First-principles data

[r²SCAN] tetragonal zinc germanium arsenide in P-4m2, no. 115, temperature: 600 K: phononic part of the thermal conductivity = 12 W/m·K, monoisotopic lattice thermal conductivity = 12 W/m·K, κph with boundary scattering for 100 nm grains = 6.2 W/m·K, phonon thermal diffusivity Dph = 6.4 mm²/s, constant-volume heat capacity = 1.81 MJ/(m³ K), anharmonic phonon line width in % of frequency (heat-capacity-weighted average) = 1.7
[HSE06+SOC] hexagonal tungsten disulfide in P-6m2, no. 187: intrinsic Seebeck coefficient at 900 K = -168 μV K⁻¹